{"compound": "InBiGaAlSb4", "space_group": "Aem2", "method": "r2SCAN+rVV10", "density of states within about 0.4 eV of the Fermi level [states/eV per atom]": 0.203}